We ran r2SCAN+rVV10 on LiSrAs [Pnma] and found that its net moment is 0.00 μB/atom.
When HfIBr [P21/m] is calculated with HSEsol, the theoretical band gap is 1.12 eV.